* ordered AlAs$_{0.4}$P$_{0.6}$ (R3m): DFT-PBEsol harmonic mean of the directional hole effective masses 0.345 m0
* K1 S1 Se2 Sn1 (P$\bar{1}$): DFT-r2SCAN harmonic mean of the directional hole effective masses 1.465 m0, frequency of the highest optical mode at Γ in the computed cell 449.2 cm^-1